r²SCAN shifted to the HSE06 gap run on Rb₂SrOs₂O₇ (space group I4/mmm) finished: refractive index at long wavelengths = 2.52, electronic permittivity = 6.36, refractive index at 589 nm = 2.95, birefringence at long wavelengths = 0.214, birefringence at 589 nm = 0.489, onset of direct absorption at 1 per μm = 2.46 eV
r²SCAN+U run on spinel Ni₃O₄ finished: plasma frequency = 2.82 eV, rms Fermi velocity = 2.67 ×10⁵ m/s, resistivity times mean free path = 18.4 ×10⁻¹⁶ Ω m², spin polarisation of current = 100 %